crystal & symmetry & system & method & remark & result \\
\hline
Sc2CdSe4 & I41/amd & Ti substituting for Sc, 1 in 8 & MS0 & doubtful & total spin magnetic moment of the cell 1 μ_B \\
anorpiment (As2S3) & P-1 & Sb substituting for S (site 5 of 6), 1 in 24 & r2SCAN+D3(BJ)-ATM & - & total spin magnetic moment of the cell 1 μ_B; largest local magnetic moment (spin contribution) 0.384 μ_B \\
Sn2CdMg3O8 & C2/m & aluminum replacing tin, 1/4 substitution & LDA & doubtful: the moment doesn't fit the electron count, so bands are partly filled on this k-mesh & total spin magnetic moment of the cell 0.838 μ_B; largest local magnetic moment (spin contribution) 0.143 μ_B \\
CuBC4N4 & P-43m & aluminum replacing nitrogen, 1/16 substitution & MS0 & - & total spin magnetic moment of the cell 2 μ_B; largest local magnetic moment (spin contribution) 0.779 μ_B \\
LiNbO3-type ZnSnO3 & R3c & Na substituting for Sn, 25% Na & PBEsol+SOC & - & total spin magnetic moment of the cell 2.999 μ_B; largest local magnetic moment (spin contribution) 0.395 μ_B; maximum absolute m_orb over all atomic sites 0.011 μ_B \\
Mo2W2S7Te & Pm & bismuth replacing molybdenum (next to 5 S and 1 Te), 1/4 substitution & r2SCAN+D3(BJ) & doubtful & total spin magnetic moment of the cell 0.275 μ_B; largest local magnetic moment (spin contribution) 0.107 μ_B \\
MgPbSSe & P-6m2 & P substituting for S (next to 6 Mg), 1 in 8 & TASK & doubtful: the moment doesn't fit the electron count, so bands are partly filled on this k-mesh & total spin magnetic moment of the cell 0.889 μ_B; largest local magnetic moment (spin contribution) 0.266 μ_B \\
CrF5 & Pbcm & vanadium replacing chromium, 1/4 substitution & r2SCAN & - & total spin magnetic moment of the cell 3 μ_B; largest local magnetic moment (spin contribution) 0.879 μ_B \\
KCrS2 & R3m & Zn substituting for Cr, 1 in 7 & r2SCAN & - & total spin magnetic moment of the cell 17 μ_B; largest local magnetic moment (spin contribution) 2.927 μ_B \\
CrFe4Rh & F-43m & Au substituting for Rh, 1 in 4 & r2SCAN & doubtful & total spin magnetic moment of the cell 62.46 μ_B \\
AlGa3Se4 & P3m1 & arsenic replacing selenium (site 5 of 8), 1/24 substitution & HSE06+D3(BJ) & doubtful & total spin magnetic moment of the cell 1 μ_B \\
galena (PbS) & Fm-3m & Ir substituting for Pb, 6.25% Ir & r2SCAN+rVV10 & doubtful & total spin magnetic moment of the cell 1 μ_B; largest local magnetic moment (spin contribution) 0.273 μ_B \\
chalcopyrite AlCuS2 & I-42d & mercury replacing copper, doped with 10% mercury & PBEsol & - & total spin magnetic moment of the cell 0.926 μ_B; largest local magnetic moment (spin contribution) 0.222 μ_B \\
paraelectric Al2BaO4 & - & iron replacing aluminum, doped with 25% iron & mBEEF & - & total spin magnetic moment of the cell 5 μ_B; largest local magnetic moment (spin contribution) 4.016 μ_B \\
Rb2NaAsF6 & Fm-3m & Mg substituting for Na, 1 in 4 & r2SCAN+rVV10 & - & total spin magnetic moment of the cell 1 μ_B; largest local magnetic moment (spin contribution) 0.123 μ_B \\
Ni5O8 & R-3m & sulfur replacing oxygen (3-fold site), 1/16 substitution & HSE06 & - & total spin magnetic moment of the cell 8 μ_B; largest local magnetic moment (spin contribution) 1.770 μ_B \\
hexagonal diamond Si & P63/mmc & substitutional gold atom, 1/48 substitution & r2SCAN & - & total spin magnetic moment of the cell 1.001 μ_B; largest local magnetic moment (spin contribution) 0.082 μ_B \\
Li6CoO4 & P42/nmc & Mn substituting for Li (site 2 of 2), 4.17% Mn & PBEsol+SOC & - & total spin magnetic moment of the cell 15.99 μ_B; largest local magnetic moment (spin contribution) 3.828 μ_B; maximum absolute m_orb over all atomic sites 0.188 μ_B \\
AlTlFr2F6 & Fm-3m & germanium replacing aluminum, doped with 14.3% germanium & r2SCAN+D3(BJ) & - & total spin magnetic moment of the cell 1 μ_B; largest local magnetic moment (spin contribution) 0.285 μ_B \\
ramsdellite TiO2 & Pnma & Re substituting for Ti, 1 in 8 & r2SCAN+rVV10 & - & total spin magnetic moment of the cell 3 μ_B; largest local magnetic moment (spin contribution) 1.530 μ_B \\
Al3GaP3As & Pm & neutral arsenic vacancy, calculated in a cell of 32 atoms & WC & doubtful & total spin magnetic moment of the cell 0.392 μ_B; largest local magnetic moment (spin contribution) 0.087 μ_B \\
B6P3AsSb2 & Cm & selenium replacing antimony (site 2 of 2), 1/12 substitution & LDA & doubtful & total spin magnetic moment of the cell 0.108 μ_B; largest local magnetic moment (spin contribution) 0.054 μ_B \\
Sn2Ge9Si & P3m1 & gallium replacing germanium (site 7 of 9), 1/36 substitution & LDA & doubtful & total spin magnetic moment of the cell 0.003 μ_B; largest local magnetic moment (spin contribution) 0.000 μ_B \\
LiBaBO3 & P21/c & Ge substituting for B, 1 in 8 & WC & - & total spin magnetic moment of the cell 1 μ_B; largest local magnetic moment (spin contribution) 0.363 μ_B \\
YNa2KI6 & R3 & neutral iodine vacancy (site 1 of 2), calculated in a cell of 30 atoms & EV93 & - & total spin magnetic moment of the cell 1.001 μ_B; largest local magnetic moment (spin contribution) 0.296 μ_B \\
GaCoCr2O6 & R3 & cadmium replacing cobalt, 1/4 substitution & N12 & - & total spin magnetic moment of the cell 23 μ_B; largest local magnetic moment (spin contribution) 2.683 μ_B \\
VNa3Br6 & C2 & neutral sodium vacancy (site 2 of 3), calculated in a cell of 30 atoms & r2SCAN & - & total spin magnetic moment of the cell 5 μ_B; largest local magnetic moment (spin contribution) 1.703 μ_B \\
CuBa2O2F & R-3m & neutral barium vacancy, calculated in a cell of 42 atoms & r2SCAN+D3(BJ)-ATM & - & total spin magnetic moment of the cell 2 μ_B; largest local magnetic moment (spin contribution) 0.263 μ_B \\
GaIn4As3Sb2 & Cm & neutral antimony vacancy (next to 1 Ga and 3 In), calculated in a cell of 30 atoms & r2SCAN & doubtful: the moment doesn't fit the electron count, so bands are partly filled on this k-mesh & total spin magnetic moment of the cell 0.875 μ_B; largest local magnetic moment (spin contribution) 0.089 μ_B \\
RbSbS2 & P-1 & phosphorus replacing sulfur (site 3 of 4), 1/16 substitution & PBEsol & - & total spin magnetic moment of the cell 1 μ_B; largest local magnetic moment (spin contribution) 0.294 μ_B \\
KB2TaO6 & Pmn21 & neutral K vacancy, 40-atom cell & AM05 & - & total spin magnetic moment of the cell 0.986 μ_B; largest local magnetic moment (spin contribution) 0.108 μ_B \\
NiMnSe2O8 & P-3m1 & neutral manganese-on-selenium antisite, calculated in a cell of 36 atoms & PBEsol+U & not the ground state & total spin magnetic moment of the cell 22 μ_B; largest local magnetic moment (spin contribution) 4.705 μ_B \\